DFT results

formula & symmetry & case & theory & remark & result \\
\hline
alpha-quartz SiO2 & P3221 & Hf on Si's site next to interstitial Cu, charge 0, spin 1/2, about C1 symmetry, nucleus: O with 2 Si at 1.63 to 1.64 Å and 1 Cu at 2.14 Å, 2.14 Å from the atom with the most spin & PBEsol on HSE06 geometries & this charge is never the stable one & ¹⁷O isotropic hyperfine coupling constant -36.7 MHz; anisotropic part b of the ¹⁷O hyperfine interaction (A∥ = a_iso + 2b) -2.73 MHz; ¹⁷O quadrupole coupling constant -4.83 MHz; site spin magnetisation (Voronoi-cell integration) 0.025 electrons \\
monoclinic hafnia & P21/c & W_Hf–V_O pair, charge +1, spin 1/2, on the O site with 4 Hf at a mean 2.20 Å, about C1 symmetry, nucleus: Hf with 7 O at 2.03 to 2.26 Å, 3.55 Å from the atom with the most spin & HSE06 hybrid DFT & hardly checked against measurements for such a metal; the isotropic part lacks core polarization & ¹⁷⁷Hf isotropic hyperfine parameter a_iso 8.63 MHz; axial part (A∥ − A_iso)/2 of the ¹⁷⁷Hf hyperfine tensor 0.53 MHz \\